{"compound": "Ca6Ge2SO", "space_group": "C2/m", "method": "hybrid DFT (HSE06)", "remark": "doubtful: it includes the strain energy of another functional's geometry", "mixing enthalpy with respect to Imma Ca₃GeO and Imma Ca₃GeS [meV/atom]": 34.65}